First-principles data

a film of CaCO3(10-14) [R-3c] on Al2O3(11-23) [R-3c] was studied in r2SCAN+rVV10, where its separation work equals 1.61 J m⁻², its closest atomic contact across the interface equals 1.76 Å and its dipole potential step across the interface equals 1.13 eV.